Cu(111) with one in four surface atoms substituted by Pd | RPBE (remark: the added element's arrangement is assumed) | work function φ: 4.68 eV